First-principles data

a tetragonal Pb3O4(1 1 0) slab was studied in the study of adsorption in HSE06+D4 (starting from r²SCAN's structures), where its adsorption energy E_ads of OH calculated using HSE06 with the D4 dispersion correction equals 1.78 eV.
Within r²SCAN+rVV10, HgAl2GeAs4 in I-42m is found to have a hydrogenic donor binding energy of 5.0 meV, a donor Bohr radius of 98.7 Å and an ε_static (point-charge screening) of 14.4.